HSE06 run on scottyite (BaCu2Si2O7), (001) facet, terminated by 2 O, with 2 Cu beneath, from the bulk band edges finished: ionisation energy = 7.02 eV
HSE06 run on Ca2CuFeO3S (space group P4/nmm), (100) surface, ending in Ca2CuFeO3S over Ca2CuFeO3S, from the bulk band edges finished: ionisation energy = 4.34 eV
r2SCAN+rVV10 run on C5H9CdClN2S3 (space group P-1), (-111) facet, terminated by 3 H, with H beneath, from the bulk band edges finished: ionisation energy = 6.19 eV
HSE06 run on T-lanthanum copper oxide (space group I4/mmm), (101) facet, O-terminated, with La beneath, from the bulk band edges finished: ionisation energy = 4.55 eV